Simulation summary

## Mg₃Au₃Ge (space group R3̄m)
HSE06 results
DOS within ~0.2 eV of EF: 0.287 states/eV per atom

## ScTiAu₂ (space group P4/mmm)
r²SCAN results
DOS within ~0.2 eV of EF: 0.678 states/eV per atom
average band velocity magnitude at EF: 4.620 10⁵ m/s
degree of spin polarisation around EF: 14.53 %
maximum local spin moment: 1.100 μ_B
isotropically averaged Drude plasma energy: 5.194 eV
basal-plane Drude plasma energy ħω_p: 4.971 eV

## Mo₈Pd (space group I4/mmm), constrained to the Nb₈Pd lattice
r²SCAN results
DOS within ~0.2 eV of EF: 0.972 states/eV per atom

## ScPt₂Zn (space group I4/mmm)
HSE06 results
DOS within ~0.2 eV of EF: 0.237 states/eV per atom
average band velocity magnitude at EF: 9.089 10⁵ m/s
GH: 73.22 GPa
E_VRH: 191.9 GPa
elastic stiffness constant C11: 225.2 GPa
elastic stiffness constant C12: 145.2 GPa